| Crystal | Space group | System | Functional | Result |
|---|---|---|---|---|
| manganese copper oxide (MnCu3O4) | Fmmm | - | WC | magnetization M 0.44 μ_B/atom |
| Ga7P6Sb | R3m | neutral Ga vacancy (V_Ga) (site 4 of 7), simulation box of 42 atoms | DFT-r2SCAN | theoretical E_LUMO − E_HOMO 0.000 eV |
| cobalt silver sulfide (Co2AgS4) | I41/amd | - | HSEsol | density of states within about 0.4 eV of the Fermi energy 0.328 states/eV per atom |
| TiPt2 | Immm | (010) surface, 11.3 Å film | DFT-r2SCAN | density of states within about 0.2 eV of the Fermi energy 0.800 states/eV per atom |